DFT results

| Crystal | Symmetry | Case | Method | Remark | Work function [eV] |
|---|---|---|---|---|---|
| Ga₂Zn₂Sc | I4/mmm | (100) surface, 3.9 Å slab | r²SCAN | - | 4.03 |
| Ni₄Ir | I4/m | (101) surface, 9.0 Å slab | r²SCAN | doubtful | 4.67 |
| AuV₄C₂S | P6̄m2 | (112̄0) surface, 7.5 Å slab | HSE06 | - | 4.27 |
| Zn₂Co₃Ge₂ | - | (0001) surface slab, ≈13-Å-thick layer with the outermost Zn substituted by Hg, indices in the ordered crystal's lattice basis | vdW-DF2 | - | 4.89 |
| Cu₇Pt₅ | C2/m | (010) surface, 12.1 Å slab | BEEF-vdW | - | 4.99 |
| FeB₄ (iron tetraboride) | Pnnm | (001) surface, 4.5 Å slab | r²SCAN | doubtful: a missing or small moment may come from starting with too little spin, or none | 5.42 |
| Cu₄HfY | P4/mmm | (101) surface, 9.3 Å slab | r²SCAN | - | 4.28 |
| Cu₂Au₄Sr₃ | C2/m | (001) surface, 8.4 Å slab | optB88-vdW | - | 3.49 |
| RuTi₄ | R3̄m | (112̄0) surface, 6.6 Å slab | vdW-DF | - | 3.71 |
| ScNiAl2 | - | (001) film, about 13 Å thick, with Zn for the outermost Al | LDA | - | 4.34 |
| Pd₂RuHf₃ | - | (110) surface slab, ca. 9 Å thick, outermost palladium exchanged for rhodium | r²SCAN | - | 4.11 |
| MoW₂Ta | Fm3̄m | (110) surface, 6.7 Å slab | PBEsol | - | 4.80 |